Computed values

Q: What does r2SCAN give for an O atom (bonded to 3 Ga; 2.73 Å from the defect) at interstitial H (charge -1; as a hydroxyl; nearest metals Ga at 2.4 Å, Ga at 2.4 Å, Ga at 2.5 Å, In at 2.6 Å and Ga at 2.8 Å) in amorphous phase of In-Ga-Zn-O with 1:4:1 cation stoichiometry (remark: not checked against measurements; a learned potential made the glass; metals trap two of the electrons, and in HSE06 such forms are almost never as stable as charge +1; includes a lasting rearrangement of the glass; without the cell's charged background, about 0.2 eV higher per unit of positive charge; with the core hole its sign may differ)?
A: The O 1s binding energy shift in the initial-state approximation, relative to the O mean in the pristine film is 0.26 eV and the initial-state contribution to the O 1s binding energy shift, referenced to the same atom with no defect present is -0.04 eV.

Q: What does r2SCAN give for an O atom (neighbours In at 2.03 Å (which has 5 O), Ga at 2.08 Å (5 O), In at 2.26 Å (6 O), In at 2.33 Å (6 O); 2.65 Å from the defect) at an O vacancy holding one H (charge -1; as H on metal; the missing O was bonded to 2 In and 1 Ga; nearest metals Ga at 1.8 Å, In at 2.0 Å, In at 2.4 Å, In at 3.4 Å and In at 3.5 Å) in indium gallium oxide (amorphous, 2 In per 1 Ga) (remark: not checked against measurements; a learned potential made the glass; it may ionize in a larger cell; metals trap two of the electrons, and in HSE06 such forms are almost never as stable as charge +1; includes a lasting rearrangement of the glass; without the cell's charged background, about 0.2 eV higher per unit of positive charge; with the core hole its sign may differ)?
A: The O 1s binding energy shift in the initial-state approximation, relative to the O mean in the pristine film is -0.24 eV and the initial-state contribution to the O 1s binding energy shift, referenced to the same atom with no defect present is 0.51 eV.

Task: estimate the r2SCAN result for an O atom (bonded to 2 In and 1 Ga; 3.84 Å from the defect) at interstitial H (charge +1; as a hydroxyl; nearest metals Ga at 2.5 Å, In at 2.7 Å, In at 2.9 Å, Zn at 3.1 Å and Ga at 3.1 Å) in amorphous phase of In-Ga-Zn-O with 2:3:1 cation stoichiometry (remark: not checked against measurements; a learned potential made the glass; without the cell's charged background, about 0.2 eV higher per unit of positive charge; with the core hole its sign may differ).
Answer: O 1s binding energy shift in the initial-state approximation, relative to the O mean in the pristine film -0.26 eV and initial-state contribution to the O 1s binding energy shift, referenced to the same atom with no defect present 0.14 eV

Task: estimate the r2SCAN result for an O atom (bonded to 3 In; 2.81 Å from the defect) at an O vacancy holding one H (charge +1; as H on metal; the missing O was bonded to 1 In, 2 Ga and 1 Zn; nearest metals Ga at 1.8 Å, Zn at 1.8 Å, In at 2.2 Å, Ga at 2.9 Å and In at 3.7 Å) in amorphous phase of In-Ga-Zn-O with 2:1:1 cation stoichiometry (remark: not checked against measurements; a learned potential made the glass; without the cell's charged background, about 0.2 eV higher per unit of positive charge; with the core hole its sign may differ).
Answer: O 1s binding energy shift in the initial-state approximation, relative to the O mean in the pristine film -0.07 eV and initial-state contribution to the O 1s binding energy shift, referenced to the same atom with no defect present 0.03 eV

Q: What does r2SCAN give for an O atom (bonded to 3 In and 1 Zn; 3.68 Å from the defect) at interstitial H (charge -1; as a hydroxyl; nearest metals Zn at 2.5 Å, Zn at 2.6 Å, Zn at 2.6 Å, In at 2.7 Å and In at 2.8 Å) in amorphous In-Zn oxide (In:Zn = 2:1) (remark: not checked against measurements; a learned potential made the glass; it may ionize in a larger cell; metals trap two of the electrons, and in HSE06 such forms are almost never as stable as charge +1; without the cell's charged background, about 0.2 eV higher per unit of positive charge; with the core hole its sign may differ)?
A: The O 1s binding energy shift in the initial-state approximation, relative to the O mean in the pristine film is 0.44 eV and the initial-state contribution to the O 1s binding energy shift, referenced to the same atom with no defect present is 0.00 eV.

Q: What does r2SCAN give for an O atom (neighbours Zn at 1.97 Å (which has 3 O), Ga at 1.97 Å (5 O), Zn at 2.03 Å (4 O), In at 2.19 Å (6 O); 2.66 Å from the defect) at an O vacancy with one H 3.4 Å away (charge -1; as H on metal; the missing O was bonded to 1 Ga and 2 Zn; the metals nearest to the vacant site are Zn at 1.6 Å, Zn at 1.7 Å, Zn at 2.1 Å, Zn at 2.2 Å and Zn at 3.3 Å) in amorphous phase of In-Ga-Zn-O with 1:1:4 cation stoichiometry (remark: not checked against measurements; a learned potential made the glass; it may ionize in a larger cell; metals trap two of the electrons, and in HSE06 such forms are almost never as stable as charge +1; includes a lasting rearrangement of the glass; without the cell's charged background, about 0.2 eV higher per unit of positive charge; with the core hole its sign may differ)?
A: The O 1s binding energy shift in the initial-state approximation, relative to the O mean in the pristine film is 0.08 eV and the initial-state contribution to the O 1s binding energy shift, referenced to the same atom with no defect present is 0.41 eV.

Q: What does r2SCAN give for an O atom (bonded to 1 In, 1 Ga and 1 Zn; 3.06 Å from the defect) at an O vacancy with one H 2.1 Å away (charge -1; as H on metal; the missing O was bonded to 3 In; the metals nearest to the vacant site are In at 1.8 Å, In at 2.1 Å, In at 2.5 Å, In at 3.7 Å and In at 3.7 Å) in amorphous phase of In-Ga-Zn-O with 3:1:2 cation stoichiometry (remark: not checked against measurements; a learned potential made the glass; the structure isn't a minimum in HSE06; it may ionize in a larger cell; metals trap two of the electrons, and in HSE06 such forms are almost never as stable as charge +1; without the cell's charged background, about 0.2 eV higher per unit of positive charge; with the core hole its sign may differ)?
A: The O 1s binding energy shift in the initial-state approximation, relative to the O mean in the pristine film is -0.07 eV and the initial-state contribution to the O 1s binding energy shift, referenced to the same atom with no defect present is -0.09 eV.

Q: What does r2SCAN give for an O atom (bonded to 2 In and 1 Ga; 3.29 Å from the defect) at an O vacancy (charge 0; the missing O was bonded to 2 In and 1 Ga; nearest metals Ga at 1.6 Å, In at 1.7 Å, In at 2.7 Å, In at 2.9 Å and Ga at 3.4 Å) in amorphous In-Ga oxide (In:Ga = 1:2) (remark: not checked against measurements; a learned potential made the glass; with the core hole its sign may differ)?
A: The O 1s binding energy shift in the initial-state approximation, relative to the O mean in the pristine film is 0.05 eV and the initial-state contribution to the O 1s binding energy shift, referenced to the same atom with no defect present is 0.38 eV.

Task: estimate the r2SCAN result for an O atom (bonded to 4 Zn; 2.66 Å from the defect) at interstitial H (charge -1; as H on metal; nearest metals Zn at 1.6 Å, Zn at 1.7 Å, Zn at 2.4 Å, Zn at 2.4 Å and Zn at 3.0 Å) in gallium zinc oxide (amorphous, 1 Ga per 5 Zn) (remark: not checked against measurements; a learned potential made the glass; usually not the lowest form at this charge; without the cell's charged background, about 0.2 eV higher per unit of positive charge; with the core hole its sign may differ).
Answer: O 1s binding energy shift in the initial-state approximation, relative to the O mean in the pristine film 0.04 eV and initial-state contribution to the O 1s binding energy shift, referenced to the same atom with no defect present 0.23 eV

Task: estimate the r2SCAN result for an O atom (bonded to 3 Ga; 2.74 Å from the defect) (the higher in shift of 2 such) at interstitial H (charge -1; as H on metal; nearest metals Ga at 1.6 Å, Ga at 1.8 Å, Ga at 2.8 Å, Ga at 2.8 Å and Ga at 3.0 Å) in a-Ga<sub>2</sub>O<sub>3</sub> (remark: not checked against measurements; a learned potential made the glass; usually not the lowest form at this charge; includes a lasting rearrangement of the glass; without the cell's charged background, about 0.2 eV higher per unit of positive charge; with the core hole its sign may differ).
Answer: O 1s binding energy shift in the initial-state approximation, relative to the O mean in the pristine film 0.11 eV and initial-state contribution to the O 1s binding energy shift, referenced to the same atom with no defect present -0.08 eV

Q: What does r2SCAN give for an O atom (bonded to 2 In, 1 Ga and 1 Zn; 2.46 Å from the defect) at an O vacancy (charge 0; the missing O was bonded to 1 In, 1 Ga and 2 Zn; nearest metals Zn at 1.8 Å, In at 1.9 Å, Zn at 1.9 Å, Ga at 2.5 Å and Zn at 3.4 Å) in amorphous phase of In-Ga-Zn-O with 1:1:2 cation stoichiometry (remark: not checked against measurements; a learned potential made the glass; with the core hole its sign may differ)?
A: The O 1s binding energy shift in the initial-state approximation, relative to the O mean in the pristine film is 0.34 eV and the initial-state contribution to the O 1s binding energy shift, referenced to the same atom with no defect present is 0.20 eV.

Task: estimate the r2SCAN result for an O atom (bonded to 3 Ga; 3.08 Å from the defect) at interstitial H (charge -1; as H on metal; nearest metals Ga at 1.5 Å, Ga at 2.4 Å, Ga at 2.6 Å, Ga at 3.0 Å and Ga at 3.1 Å) in amorphous Ga-Zn oxide (Ga:Zn = 5:1) (remark: not checked against measurements; a learned potential made the glass; usually not the lowest form at this charge; without the cell's charged background, about 0.2 eV higher per unit of positive charge; with the core hole its sign may differ).
Answer: O 1s binding energy shift in the initial-state approximation, relative to the O mean in the pristine film -0.10 eV and initial-state contribution to the O 1s binding energy shift, referenced to the same atom with no defect present 0.07 eV

Task: estimate the r2SCAN result for an O atom (bonded to 3 Ga; 3.90 Å from the defect) at interstitial H (charge -1; as a hydroxyl; nearest metals Ga at 2.2 Å, Ga at 2.3 Å, In at 2.7 Å, Ga at 3.3 Å and Ga at 3.6 Å) in indium gallium oxide (amorphous, 1 In per 5 Ga) (remark: not checked against measurements; a learned potential made the glass; the structure isn't a minimum in HSE06; it may ionize in a larger cell; metals trap two of the electrons, and in HSE06 such forms are almost never as stable as charge +1; without the cell's charged background, about 0.2 eV higher per unit of positive charge; with the core hole its sign may differ).
Answer: O 1s binding energy shift in the initial-state approximation, relative to the O mean in the pristine film 0.74 eV and initial-state contribution to the O 1s binding energy shift, referenced to the same atom with no defect present 0.06 eV

Task: estimate the r2SCAN result for an O atom (bonded to 3 In and 1 Zn; 2.90 Å from the defect) at interstitial H (charge -1; as H on metal; nearest metals Zn at 1.7 Å, Zn at 1.9 Å, Zn at 2.5 Å, Zn at 2.8 Å and Zn at 3.1 Å) in amorphous phase of In-Ga-Zn-O with 2:1:3 cation stoichiometry (remark: not checked against measurements; a learned potential made the glass; usually not the lowest form at this charge; includes a lasting rearrangement of the glass; without the cell's charged background, about 0.2 eV higher per unit of positive charge; with the core hole its sign may differ).
Answer: O 1s binding energy shift in the initial-state approximation, relative to the O mean in the pristine film -0.33 eV and initial-state contribution to the O 1s binding energy shift, referenced to the same atom with no defect present -0.17 eV

Q: What does r2SCAN give for an O atom (bonded to 2 Ga and 1 Zn; 3.38 Å from the defect) at an O vacancy holding one H (charge +1; as H on metal; the missing O was bonded to 2 Ga and 1 Zn; nearest metals Ga at 1.7 Å, Zn at 1.8 Å, Ga at 3.0 Å, Zn at 3.3 Å and Ga at 3.5 Å) in gallium zinc oxide (amorphous, 2 Ga per 1 Zn) (remark: not checked against measurements; a learned potential made the glass; without the cell's charged background, about 0.2 eV higher per unit of positive charge; with the core hole its sign may differ)?
A: The O 1s binding energy shift in the initial-state approximation, relative to the O mean in the pristine film is -0.60 eV and the initial-state contribution to the O 1s binding energy shift, referenced to the same atom with no defect present is -0.15 eV.

Q: What does r2SCAN give for an O atom (neighbours Zn at 1.88 Å (which has 4 O), Zn at 1.97 Å (3 O), Zn at 1.98 Å (4 O), Zn at 2.05 Å (4 O); 2.69 Å from the defect) at an O vacancy holding one H (charge -1; as H on metal; the missing O was bonded to 1 In, 1 Ga and 2 Zn; nearest metals Ga at 1.7 Å, Zn at 1.9 Å, In at 2.1 Å, Zn at 2.2 Å and Zn at 3.4 Å) in a-InGaZnO<sub>4</sub> (cooling rate 270 K/ps) (remark: not checked against measurements; a learned potential made the glass; metals trap two of the electrons, and in HSE06 such forms are almost never as stable as charge +1; without the cell's charged background, about 0.2 eV higher per unit of positive charge; with the core hole its sign may differ)?
A: The O 1s binding energy shift in the initial-state approximation, relative to the O mean in the pristine film is 0.06 eV and the initial-state contribution to the O 1s binding energy shift, referenced to the same atom with no defect present is -0.39 eV.

Task: estimate the r2SCAN result for an O atom (bonded to 1 In, 1 Ga and 1 Zn; 3.79 Å from the defect) at an O vacancy with one H 2.5 Å away (charge -1; as H on metal; the missing O was bonded to 2 In, 1 Ga and 1 Zn; the metals nearest to the vacant site are In at 1.8 Å, In at 1.9 Å, Ga at 2.3 Å, Zn at 2.5 Å and Zn at 3.7 Å) in amorphous phase of In-Ga-Zn-O with 1:3:2 cation stoichiometry (remark: not checked against measurements; a learned potential made the glass; metals trap two of the electrons, and in HSE06 such forms are almost never as stable as charge +1; without the cell's charged background, about 0.2 eV higher per unit of positive charge; with the core hole its sign may differ).
Answer: O 1s binding energy shift in the initial-state approximation, relative to the O mean in the pristine film -0.08 eV and initial-state contribution to the O 1s binding energy shift, referenced to the same atom with no defect present -0.02 eV

Task: estimate the r2SCAN result for an O atom (bonded to 4 In; 2.47 Å from the defect) at an O vacancy (charge +2; the missing O was bonded to 4 In; nearest metals In at 2.1 Å, In at 2.2 Å, In at 2.5 Å, In at 2.7 Å and In at 3.0 Å) in amorphous phase of In-Ga-Zn-O with 10:1:1 cation stoichiometry (remark: not checked against measurements; a learned potential made the glass; includes a lasting rearrangement of the glass; without the cell's charged background, about 0.2 eV higher per unit of positive charge; with the core hole its sign may differ).
Answer: O 1s binding energy shift in the initial-state approximation, relative to the O mean in the pristine film 0.47 eV and initial-state contribution to the O 1s binding energy shift, referenced to the same atom with no defect present 0.24 eV

Task: estimate the r2SCAN result for an O atom (bonded to 4 In; 2.97 Å from the defect) at an O vacancy holding one H (charge -1; as H on metal; the missing O was bonded to 3 In; nearest metals In at 1.7 Å, In at 1.9 Å, In at 2.3 Å, Zn at 3.0 Å and In at 3.8 Å) in indium zinc oxide (amorphous, 5 In per 1 Zn) (remark: not checked against measurements; a learned potential made the glass; it may ionize in a larger cell; metals trap two of the electrons, and in HSE06 such forms are almost never as stable as charge +1; without the cell's charged background, about 0.2 eV higher per unit of positive charge; with the core hole its sign may differ).
Answer: O 1s binding energy shift in the initial-state approximation, relative to the O mean in the pristine film -0.04 eV and initial-state contribution to the O 1s binding energy shift, referenced to the same atom with no defect present -0.06 eV

Task: estimate the r2SCAN result for an O atom (bonded to 2 Ga and 1 Zn; 2.80 Å from the defect) at an O vacancy holding one H (charge -1; as H on metal; the missing O was bonded to 1 Ga and 3 Zn; nearest metals Zn at 1.7 Å, Ga at 1.8 Å, Zn at 2.1 Å, Zn at 2.1 Å and Ga at 3.4 Å) in amorphous phase of In-Ga-Zn-O with 1:3:6 cation stoichiometry (remark: not checked against measurements; a learned potential made the glass; it may ionize in a larger cell; metals trap two of the electrons, and in HSE06 such forms are almost never as stable as charge +1; without the cell's charged background, about 0.2 eV higher per unit of positive charge; with the core hole its sign may differ).
Answer: O 1s binding energy shift in the initial-state approximation, relative to the O mean in the pristine film 0.30 eV and initial-state contribution to the O 1s binding energy shift, referenced to the same atom with no defect present 0.06 eV

Q: What does r2SCAN give for an O atom (bonded to 1 In and 2 Ga; 2.78 Å from the defect) at an O vacancy holding two H (charge 0; as two H on metals; the missing O was bonded to 1 In, 1 Ga and 1 Zn; nearest metals Ga at 1.8 Å, Zn at 1.9 Å, In at 2.2 Å, Ga at 3.2 Å and Ga at 3.5 Å) in amorphous In-Ga-Zn oxide (In:Ga:Zn = 3:2:1) (remark: not checked against measurements; a learned potential made the glass; with the core hole its sign may differ)?
A: The O 1s binding energy shift in the initial-state approximation, relative to the O mean in the pristine film is 0.28 eV and the initial-state contribution to the O 1s binding energy shift, referenced to the same atom with no defect present is -0.24 eV.

Task: estimate the r2SCAN result for an O atom (bonded to 1 In and 2 Zn; to 1 In and 3 Zn without the defect; 3.13 Å from the defect) at an O vacancy (charge 0; the missing O was bonded to 1 Ga and 3 Zn; nearest metals Zn at 1.2 Å, Ga at 1.9 Å, Zn at 2.3 Å, Zn at 2.6 Å and Zn at 3.6 Å) in amorphous phase of In-Ga-Zn-O with 2:1:2 cation stoichiometry (remark: not checked against measurements; a learned potential made the glass; with the core hole its sign may differ).
Answer: O 1s binding energy shift in the initial-state approximation, relative to the O mean in the pristine film 0.15 eV and initial-state contribution to the O 1s binding energy shift, referenced to the same atom with no defect present -0.02 eV

Q: What does r2SCAN give for an O atom (bonded to 4 Zn; 3.80 Å from the defect) at interstitial H (charge -1; as a hydroxyl; nearest metals Zn at 2.4 Å, Zn at 2.5 Å, Zn at 2.6 Å, Zn at 2.6 Å and Ga at 3.2 Å) in gallium zinc oxide (amorphous, 1 Ga per 2 Zn) (remark: not checked against measurements; a learned potential made the glass; metals trap two of the electrons, and in HSE06 such forms are almost never as stable as charge +1; includes a lasting rearrangement of the glass; without the cell's charged background, about 0.2 eV higher per unit of positive charge; with the core hole its sign may differ)?
A: The O 1s binding energy shift in the initial-state approximation, relative to the O mean in the pristine film is -0.17 eV and the initial-state contribution to the O 1s binding energy shift, referenced to the same atom with no defect present is 0.19 eV.

Task: estimate the r2SCAN result for an O atom (bonded to 1 In and 3 Zn; 2.73 Å from the defect) (the lower in shift of 2 such) at interstitial H (charge -1; as H on metal; nearest metals Zn at 1.6 Å, Zn at 1.9 Å, Zn at 2.1 Å, Zn at 3.0 Å and Zn at 3.1 Å) in indium zinc oxide (amorphous, 1 In per 5 Zn) (remark: not checked against measurements; a learned potential made the glass; usually not the lowest form at this charge; without the cell's charged background, about 0.2 eV higher per unit of positive charge; with the core hole its sign may differ).
Answer: O 1s binding energy shift in the initial-state approximation, relative to the O mean in the pristine film -0.06 eV and initial-state contribution to the O 1s binding energy shift, referenced to the same atom with no defect present -0.30 eV